First-principles data

wolframite-type MnMoO4, ε_biax = -2.25% in the (001) plane, all other strains zero | HSE | largest spin moment on one atom: 4.452 μB